At the r2SCAN+rVV10 level, monoclinic As24MnSb7Te48 (Cm, #8) (remark: the magnetic order is undecided) shows a max. atomic moment of 4.24 Bohr magnetons, a net magnetization of 0.02 T, a magnitude of the spin polarization at the Fermi level of 58 % and an energy by which FM order is favored over the best competing order of 4 meV per magnetic atom.
At the r²SCAN level, orthorhombic N3Sc2Zr (Immm, #71) shows a shear elastic modulus of 176 GPa and an elastic modulus (E) of 421 GPa.
At the r²SCAN level, orthorhombic CdO4S (Cmcm, #63) shows a bulk modulus B of 63 GPa.
At the r²SCAN level, trigonal Rh3Sc2Zn (P-3m1, #164) shows a formation energy per atom of -0.9 eV per atom.
At the r2SCAN+rVV10 level, GaAl4Sb5 (R3m) shows a magnetic moment of 0.0 Bohr magnetons per atom.
At the HSE level, rhombohedral Al6C3N2 (R-3m, #166) shows a calculated minimum direct energy gap of 1.31 eV, a theoretical density of 3.05 g/cm3 and an energy relative to competing phases of 102 meV per atom. Experimentally, Al6C3N2 (R-3m) has a density of 3.076 g/cm³ (X-ray density, X-ray diffraction).
According to r2SCAN+rVV10, tetragonal CdTe2Zn (103) (I-42d, #122) has a specific surface energy of 0.5 J/m^2.
According to r²SCAN, orthorhombic La3P4Pd4 (Immm, #71) has a magnetic moment of 0.0 Bohr magnetons per atom.
According to DFT-LDA, orthorhombic AlCrNb (Amm2, #38) has a theoretical density of 6.75 g/cm3, an energy relative to competing phases of 64 meV per atom and an electronic density of states at the Fermi level N(EF) of 0.67 per eV per atom.
According to r²SCAN, monoclinic Si4Y5 (P21/c, #14) has a bulk modulus B of 76 GPa.
At the r²SCAN level, orthorhombic Ga2InN3 (Cmc21, #36) shows an electron density-of-states effective mass of 0.14 m₀, a DOS effective mass md* for holes of 2.32 m₀, a smallest vertical gap to the next band up among states near the conduction band edge of 2.58 eV, an effective electron mass mn* in the direction of lowest mass of 0.14 m₀, a heaviest principal electron mass of 0.15 m₀ and an energy of the lowest opposite-spin conduction state above the conduction band minimum of 0.00 eV.
According to r²SCAN, V_N^{0} in orthorhombic La2N3W (Immm, #71) has a total magnetic moment difference (cell with one vacancy minus perfect cell) of 1.01 Bohr magnetons.